First-principles data

With DFT (r2SCAN), we obtain for PdHf₃O₈ in P1 a modulus of elasticity in shear of 97 GPa and an E-modulus of 254 GPa. With DFT (r2SCAN), we obtain for Ti₄GaC₅ in P3m1 a modulus of elasticity in shear of 118 GPa and an E-modulus of 303 GPa. With DFT (r2SCAN), we obtain for Zr₂TaNb₂Al₁₅ in I4/mmm a modulus of elasticity in shear of 103 GPa and an E-modulus of 242 GPa. Calculations on corundum-type In2O3 in R-3c with DFT (r2SCAN) yield a modulus of elasticity in shear of 68 GPa and an E-modulus of 182 GPa. As measured, In2O3 (phase not stated) has a Young's modulus of 160.03 GPa (film, 298 K, crystallised by plasma bombardment at -800 V bias, on glass, 30 nm indentation depth, nanoindentation). With r2SCAN+rVV10, we obtain for Al2Si8C9O in P21 a modulus of elasticity in shear of 169 GPa and an E-modulus of 400 GPa. With DFT (r2SCAN), we obtain for Zr2BeB3 in P6/mmm a modulus of elasticity in shear of 204 GPa and an E-modulus of 460 GPa. With DFT (r2SCAN), we obtain for Hf₄Mo₂GaC₅ in P6₃/mmc a modulus of elasticity in shear of 167 GPa and an E-modulus of 405 GPa. With DFT (r2SCAN), we obtain for HfTa₃N₆ in P2₁/m a modulus of elasticity in shear of 150 GPa and an E-modulus of 386 GPa. Calculations on TaRe₂Si in Fm3̄m with DFT (r2SCAN) yield a modulus of elasticity in shear of 118 GPa and an E-modulus of 314 GPa. With DFT (r2SCAN), we obtain for NaBaTiSbO₆ in P4/nmm a modulus of elasticity in shear of 90 GPa and an E-modulus of 224 GPa. With DFT (r2SCAN), we obtain for LiZn₂InO₄ in R3̄m a modulus of elasticity in shear of 43 GPa and an E-modulus of 116 GPa. Calculations on ZrGe₂N₄ in P3̄m1 with DFT (r2SCAN) yield a modulus of elasticity in shear of 79 GPa and an E-modulus of 188 GPa.